- Bi4Cu3V2O14 (space group P-1), (122) surface plane: r2SCAN+U surface energy σ 0.7 J m⁻²
- monoclinic Ba2BiTaO6, (20-1) surface plane: r2SCAN meta-GGA surface energy σ 0.7 J m⁻²
- Sc3InS (space group Pnma), (110) surface: r2SCAN+rVV10 surface energy σ 1.4 J m⁻²
- Ti6Fe7Al16 (space group Fm-3m), (331) surface plane: r2SCAN meta-GGA surface energy σ 2.0 J m⁻²
- CaAgZn (space group C2/m), (001) surface plane: r2SCAN+rVV10 surface energy σ 0.8 J m⁻²
- Zr2Ti3Os (space group R-3m), (0001) surface plane: r2SCAN meta-GGA surface energy σ 2.2 J m⁻²
- Bi2MgTiO6 (space group R3), (01-15) surface plane: r2SCAN meta-GGA surface energy σ 0.9 J m⁻²
- LiRhGe4 (space group I4/mcm), (001) surface plane: r2SCAN+rVV10 surface energy σ 0.9 J m⁻²